Calculated properties

crystal & system & theory & remark & quadrupole coupling C_Q of ¹⁷O [MHz] & field-gradient asymmetry η \\
\hline
amorphous oxide of In and Ga in the atomic ratio 1:1 & O atom (of a hydroxyl; neighbours In at 2.18 Å (which has 6 O), In at 2.22 Å (6 O), In at 2.38 Å (7 O); H at 0.980 Å; 0.98 Å from the defect) at interstitial H (charge +1; as a hydroxyl; nearest metals In at 2.6 Å, In at 2.7 Å, In at 2.7 Å, In at 3.0 Å and Ga at 3.0 Å) & LAK on r2SCAN geometries & such values missed their lab check; a learned potential made the glass; includes a lasting rearrangement of the glass & -5.72 & 0.21 \\